Computed values

compound & space group & case & method & remark & result & measured \\
\hline
Sr$_2$HfZrO$_6$ & #38 & - & PBE & - & average electron effective mass 0.59 m_e & - \\
PbCaHf2O6 & P4/mmm & - & r2SCAN & - & min. optical phonon freq. at Γ (imag. as negative) -197.8 cm^-1 & - \\
MgZn3S2Te2 & P3m1 & - & PBE+D3(BJ) & - & average volume per atom 25 Å³/atom & - \\
NiMo$_2$ & #139 & - & PBE & - & formation enthalpy 0.2 eV/atom & - \\
AgAlO2 & R3m & - & HSE06@PBE & - & computed band gap 2.3 eV & AgAlO2 (orthorhombic β, Pna21): band gap = 2.95 eV \\
In$_4$GaAlN$_6$ & #156 & uniaxial strain ε = +2% along [11$\bar{2}$0] & LDA & - & average volume per atom 14 Å³/atom & - \\
Sr$_2$ZrSnO$_6$ & #83 & (001) in-plane biaxial strain of -1% & AM05 & - & directional harmonic mean hole mass ⟨1/m$_h$*⟩⁻¹ 1.112 m_e & - \\
Mn$_3$PtRu$_2$Sb$_3$ & #156 & - & r2SCAN & - & computed band gap 0.0 eV & - \\
PdPtCo2O4 & C2/m & +2% biaxial strain in the (010) plane, other dimensions held & LDA & - & DOS near E$_F$ (about ±0.2 eV) 0.208 states/eV per atom; average in-plane stress (tensile positive) 12.96 GPa & - \\
Mg$_2$ZnO$_3$ & #139 & ε$_{biax}$ = +1.6% in the (001) plane, all other strains zero & PBEsol & - & min. optical phonon freq. at Γ (imag. as negative) 152.4 cm^-1; average high-frequency dielectric constant 3.907; long-wavelength refractive index n$_∞$ averaged over polarisation directions 1.977; birefringence Δn (n$_e$ − n$_o$) -0.036 & - \\
Ge$_4$SSe$_2$Te & #6 & ordering with Pm symmetry, 22% of pairs unlike & r2SCAN+rVV10 & - & energy per atom referenced to the Pm-ordered phase with 44% unlike pairs -0.821 meV atom⁻¹ & - \\
rock-salt LaTe & Fm-3m & - & PBEsol & - & elastic constant C$_{44}$ 7.46 GPa; Poisson's ratio from the Hill-averaged bulk and shear moduli 0.338 & - \\
CoNiCu$_2$ & #156 & (0001) in-plane biaxial strain of -3% & PBE & - & magnetic moment 0.5 μB per atom & - \\
Fe$_2$RhCo & #65 & - & PBEsol & - & DOS near E$_F$ (about ±0.2 eV) 0.943 states/eV per atom; spin polarisation near the Fermi level -64.91 %; largest local magnetic moment (spin contribution) 2.909 Bohr magnetons & - \\
SnGe2SiO8 & Immm & - & HSE06@PBE & - & computed minimum direct band gap 3.428 eV & - \\
Ru$_2$Co & #15 & - & PBE & doubtful: it includes the strain energy of another functional's geometry & formation enthalpy 0.1 eV/atom & - \\
ZrTaSi2 & Pmm2 & at 2.5 GPa & r2SCAN+SOC & - & computed band gap 0.0 eV & - \\
AgAuCuBi & #156 & in the unit cell of AgAuCuSn & PBE & - & DOS near E$_F$ (about ±0.2 eV) 0.316 states/eV per atom & - \\
SnPtSe$_4$ & - & atomically thin sheet, under an in-plane biaxial strain of +1% & r2SCAN & without LO-TO splitting & maximum zone-center phonon frequency (no LO-TO splitting) 233 cm^-1 & - \\
Ni$_4$SiGe$_3$ & #6 & under an applied pressure of 6 GPa & PBEsol & - & maximum first-shell bond length around nickel 2.774 Å; dilatation ΔV/V -3.381 % & - \\
AgAlSSe & #9 & (010) in-plane biaxial strain of -1.5% & PBE & - & directional harmonic mean hole mass ⟨1/m$_h$*⟩⁻¹ 0.508 m_e; strain energy E$_s$ 2.937 meV atom⁻¹; average in-plane stress (tensile positive) -1.296 GPa & - \\
RuCo$_3$Si$_4$ & #146 & (10$\bar{1}$0) in-plane biaxial strain of +3% & PBE & - & magnetic moment 0.1 μB per atom & - \\
Zr$_2$W$_2$C$_3$ & #160 & - & PET-OMat-S (machine-learned potential) & - & G$_{Hill}$ 102.3 GPa; isotropic Young's modulus in the Voigt–Reuss–Hill (VRH) scheme 269.0 GPa; elastic constant C$_{11}$ 416.6 GPa; elastic constant C$_{12}$ 130.3 GPa; elastic constant C$_{13}$ 166.2 GPa; elastic constant C$_{33}$ 419.7 GPa & - \\
KFeSe$_2$ & #15 & - & PBEsol & - & average volume per atom 26 Å³/atom & - \\
rock-salt NaBr & - & - & LDA & - & directional harmonic mean hole mass ⟨1/m$_h$*⟩⁻¹ 0.926 m_e & - \\
WMoO$_6$ & #103 & (001) in-plane biaxial strain of +0.5% & LDA & doubtful: it includes the strain energy of another functional's geometry & strain energy E$_s$ 1.368 meV atom⁻¹ & - \\
SnCl$_4$ & #13 & - & PBEsol+D3(BJ) & - & computed minimum direct band gap 2.375 eV & - \\
RbFeMo$_2$O$_8$ & #164 & uniaxial strain ε = +1.5% along [1$\bar{1}$00] & LDA & - & average volume per atom 16 Å³/atom & - \\
Sn3GeTe4 & R3m & - & PBEsol & doubtful: the gap is so narrow that the bands may be crossed or inverted & computed band gap 0.1 eV & - \\
Cs2TiWCl6 & P-3m1 & - & PBE & doubtful: the gap is so narrow that the bands may be crossed or inverted & computed band gap 0.0 eV & - \\
Hf2Ti3C5 & R-3m & -1% biaxial strain in the (0001) plane & PBE & - & average volume per atom 11 Å³/atom & - \\
Sn$_5$MgO$_6$ & #99 & - & PBE+D3(BJ) & - & computed minimum direct band gap 1.549 eV & - \\